A zinc substitutional on cadmium (Zn_Cd) in zinc-blende CdTe (F-43m, cubic) (charge state 0) was studied in DFT-r2SCAN, where its mean Bader charge on 4 Te atoms at 2.7 Å from the defect centre equals -0.60 e, its mean Bader charge on 11 Cd atoms at 4.6 Å from the defect centre equals 0.61 e and its mean Bader charge on 4 Te atoms at 5.4 Å from the defect centre equals -0.61 e.